Simulation summary

Compound	Space group	Case	Functional	Remark	Result	measured
Ga4AsP3	P-43m	+1.2% strain applied along the [110] axis	GGA-PBE	-	hole effective mass m_h* harmonically averaged over directions 0.158 m_0; E_strain 1.092 meV/atom; uniaxial tensile stress (negative in compression) 1.447 GPa	-
InGa3N4	Pm	-	MS2	-	hole effective mass m_h* harmonically averaged over directions 0.275 m_0	-
cubic hafnium dioxide	-	9 GPa	WC	-	hole effective mass m_h* harmonically averaged over directions 0.716 m_0	-
Cu2LiScF6	Fm-3m	6 GPa	r2SCAN meta-GGA	doubtful	hole effective mass m_h* harmonically averaged over directions 6.361 m_0	-
LaBN2	P-1	biaxial ε_∥ = -1.5%, (010) plane	GGA-PBEsol	doubtful	hole effective mass m_h* harmonically averaged over directions 1.464 m_0	-
wurtzite cadmium(II) sulfide	P63mc	-	GGA-PBE	-	hole effective mass m_h* harmonically averaged over directions 0.331 m_0	hole mass 0.8 m_e (wurtzite)
Sr2LaNbO6	Pmm2	biaxial ε_∥ = +3%, (001) plane	DFT-LDA	doubtful	hole effective mass m_h* harmonically averaged over directions 1.783 m_0	-
WMo3Te8	Imm2	uniaxial ε_[010] = +2.4%, ε_⊥ = 0	rev-vdW-DF2	doubtful	hole effective mass m_h* harmonically averaged over directions 0.697 m_0	-
CaSrSn2O6	P4/mmm	12 GPa	SCAN	doubtful	hole effective mass m_h* harmonically averaged over directions 0.981 m_0	-
Mn2ZrTiO6	R3	-	GGA-PBE	not the ground state; doubtful	hole effective mass m_h* harmonically averaged over directions 3.118 m_0	-
PbGeSSe	Pmc21	biaxial ε_∥ = -1%, (010) plane	LAK	doubtful: it relaxed to a cell whose proportions differ from the given one's by over 8%	hole effective mass m_h* harmonically averaged over directions 1.291 m_0; E_strain 0.711 meV/atom; average in-plane stress (σ_xx + σ_yy)/2 (tensile > 0) -0.424 GPa	-
sulphur (S)	P3221	under biaxial strain of +1.5% in the (0001) plane, other dimensions fixed	rev-vdW-DF2	-	hole effective mass m_h* harmonically averaged over directions 1.591 m_0; E_strain 0.574 meV/atom; average in-plane stress (σ_xx + σ_yy)/2 (tensile > 0) 0.350 GPa	-